Computed values

| crystal | symmetry | case | method | result |
|---|---|---|---|---|
| Cd5ZnSe5Te | Pmm2 | In substituting for Cd (site 5 of 5), 1 in 10 | r²SCAN | calculated maximum gap around the Fermi energy 0.568 eV; calculated energy of the lowest unoccupied state relative to the highest occupied state 0.000 eV |
| Mg2HgZnS4 | P3m1 | (11-20) surface, 6.0 Å film | HSEsol | calculated bandgap 3.1 eV |
| AgPt₂S₄ | I4₁/amd | - | HSE12s | electronic density of states near the Fermi level (within about 0.4 eV) 0.480 states/eV per atom |
| ZnCu₄Hf | F4̄3m | zirconium replacing hafnium (Zr_Hf), 1 in 4 | PBEsol | electronic density of states near the Fermi level (within about 0.4 eV) 0.310 states/eV per atom |